First-principles data

| Compound | Space group | System | Method | Remark | Result |
|---|---|---|---|---|---|
| pyrite-type MgSe$_{2}$ | Pa$\bar{3}$ | nitrogen incorporated on the selenium sublattice (NSe) | hybrid DFT (HSE06) | further charges may be stable | charge-state transition level (+/0) referenced to the VBM 0.15 eV; donor ionization energy (+/0) 2.49 eV; acceptor ionization energy (0/-) 0.52 eV; charge-state transition level (0/-) under the CBM 2.12 eV |
| Pd5SnSi | P4/mmm | (001) surface, ending in PdSn over 2 Pd | DFT (r2SCAN) | - | E$_{vac}$ − E$_{F}$ 4.32 eV |